Simulation summary

wurtzite AlN (space group #186), Li at the Al position neighboring C at the N position, charge 0, spin 1/2, about Cs symmetry, nucleus: Al with 3 N at 1.87 to 1.89 Å and 1 C at 2.21 Å, 2.21 Å from the atom with the most spin, mean of 2 alike by HSE06 (remark: this charge is never the stable one) → e²qQ/h of ²⁷Al 13.2 MHz, asymmetry of the EFG tensor 0.17, local spin population from Voronoi analysis 0.052 electrons, Ns↑ − Ns↓ in the atom's PAW sphere 0.003 electrons, p-orbital spin population in the atom's PAW sphere 0.018 electrons, d-orbital spin population in the atom's PAW sphere 0.008 electrons
corundum (Al2O3), N at the O position neighboring Hf at the Al position, charge -1, spin 1/2, about C1 symmetry, nucleus: Al with 6 O at 1.85 to 2.00 Å, 3.46 Å from the atom with the most spin by PBEsol on HSE06 geometries → e²qQ/h of ²⁷Al -5.70 MHz, local spin population from Voronoi analysis 0.004 electrons